Simulation summary

Formula	Symmetry	Theory	Bulk elastic modulus [GPa]
RhCu2Al7	No. 128	DFT-r2SCAN	125
Y4Sb3Te	No. 47	r²SCAN+rVV10	67
Cu2FeGeS4	No. 31	DFT-r2SCAN	81
Sc3SiTe2	R-3m	DFT-r2SCAN	70